DFT results

surface-fluorinated monoclinic HfO2(-111) (F areal density 18.3 nm⁻²), recoil ejection of HfF from the surface, one trajectory at a recoil energy of 22.25 eV, collective outward-normal kick to HfF including bridging ligands, 4 Hf-O, 3 Hf-F and 1 F-Hf surface bonds, Hf 2.72 Å below the highest atom, 1.31 nm² cell, 0 K
functional: r2SCAN molecular dynamics
remark: may be off, as the trajectory didn't conserve energy well
increase in potential energy at t = 12.83 fs: 2.30 eV
increase in potential energy at t = 23.25 fs: 3.82 eV
increase in potential energy at t = 36.81 fs: 5.28 eV
increase in potential energy at t = 50.22 fs: 6.04 eV
increase in potential energy at t = 64.62 fs: 6.09 eV
increase in potential energy at t = 79.71 fs: 6.77 eV

As dangling bond (backed by three Ga) with added OH near the interface of HfO2 on GaAs(110), 1.1 Å deep in GaAs from interface 2, the bottom (110) face of GaAs in contact with HfO2
functional: r2SCAN meta-GGA
remark: one site in one model; a lower structure may be missing; the passivant doesn't stay bonded at the defect; the defect moves or rebonds away from this site; its depth differs with its charge; the same calculation in HSE06 missed its lab check
defect transition level (-1/-2) above EV of GaAs: 0.08 eV

the reaction AlCl3I* → AlCl3* + I* on Al/Cu-terminated θ-CuAl2(101)
functional: RPBE//rev-vdW-DF2
Ea from the adsorbed reactant: 0.00 eV

BN in F-43m, C on B's site next to a vacancy of B, charge +1, Cs symmetry, atom: the defect's C, with 4 N as neighbours
functional: PBEsol at r2SCAN's lattice
ωE (stiffest axis, all other atoms clamped): 954 cm⁻¹